Computed values

DFT-r2SCAN run on K3Ag3P2 (R-3m) finished: density = 3.95 g/cm³, energy above competing phases = -42 meV/atom, cohesive energy = 2.65 eV/atom
DFT-PBE run on UReB3 (P6_3/mmc, #194) finished: density = 13.33 g/cm³, energy above competing phases = -53 meV/atom, cohesive energy = 7.13 eV/atom, states at Fermi level = 0.64 per eV per atom